First-principles data

## Si20H46N2O2Zn2 (space group P-1)
r2SCAN+D3(BJ) results
conduction-band effective mass: 1.40 m0

## Pb2GaAu2 (space group Cmc2_1), -1.5% [100] uniaxial strain
DFT (r2SCAN) results
cell parameter a: 4.255 Å
length of lattice vector b: 13.69 Å
length of lattice vector c: 8.848 Å
ρ: 11.31 g/cc
mean nearest-neighbor separation: 2.706 Å
smallest first-neighbour distance of gallium: 2.581 Å

## NiPtBa2Sb2 (space group P-6m2)
DFT (LDA) results
magnetic moment: 0.00 Bohr magnetons per atom

## NiCoFeV (space group Pmmm)
SevenNet-l3i5 (machine-learned potential) results
bulk modulus: 229 GPa

## W5Ge3 (space group I4/mcm), -3% (001) biaxial strain
DFT (r2SCAN) results
cell parameter a: 9.532 Å
length of lattice vector c: 5.196 Å
ρ: 16.00 g/cc
mean nearest-neighbor separation: 2.525 Å
smallest first-neighbour distance of germanium: 2.500 Å
d_max from Ge to its first coordination shell: 2.928 Å
lab value: W5Ge3 (Cr5B3 type, I4/mcm): a = 6.25, c = 11.72 Å (quenched from 77 kbar synthesis, X-ray powder diffraction)

## Co3Rh5 (space group P4/mmm)
BEEF-vdW results
electronic DOS in a window of about ±0.2 eV centered on the Fermi energy: 1.525 states/eV per atom
spin polarization near E_F: -0.07 %
highest spin magnetic moment among all atomic sites: 1.589 Bohr magnetons

## Ni2Ge (space group P63/mmc)
RPA@r2SCAN results
ΔH_f: -0.23 eV per atom
lab value: Ni2Ge (Pnma): formation enthalpy -111 kJ/mol

## Ta2V4FeIr (space group Pm), +1% uniaxial strain along [010]
DFT (r2SCAN) results
cell parameter a: 4.837 Å
length of lattice vector b: 4.853 Å
length of lattice vector c: 4.863 Å
ρ: 11.84 g/cc
mean nearest-neighbor separation: 2.464 Å
smallest first-neighbour distance of iridium: 2.678 Å

## wurtzite-stannite ZnCu2SiSe4
hybrid DFT (HSE06) results
strong-absorption onset (α = 10 μm⁻¹): 3.225 eV
reflectance at 589 nm: 24.63 %
refractive index n (λ = 589 nm): 2.969
optical extinction coefficient at a wavelength of 589 nm: 0.068
refractive index n (λ = 193 nm): 2.652
optical extinction coefficient at a wavelength of 193 nm: 1.568

## W3Ir2Ni (space group P4/mmm)
PET-OMat-S (machine-learned potential) results
bulk modulus: 294 GPa

## InRh2Ta2 (space group I4/mmm)
DFT (PBEsol) results
calculated band gap: 0.00 eV

## SrCsH3 (space group Pm-3m), +1% [001] uniaxial strain
DFT (PBEsol) results
ρ: 3.327 g/cc
mean nearest-neighbor separation: 2.602 Å
smallest first-neighbour distance of cesium: 3.391 Å
d_max from Cs to its first coordination shell: 3.411 Å
average strain perpendicular to the loading direction: -0.131 %